DFT results

near-interface Si dangling bond with two O and one Si back-bonds at SiO2 on Si(001) (model 2), 0.9 Å into the amorphous SiO2 from interface 1, total charge +1, reaction: Si-H → bare Si + H in a nearby bond; DFT-HSE06 (remark: one path at one site in one model; this method missed its lab check); energy of the transition state relative to the neutral passivated site alone and a hole at the valence edge of Si: 2.76 eV; energy of the final state relative to the neutral passivated site alone and a hole at the valence edge of Si: 2.18 eV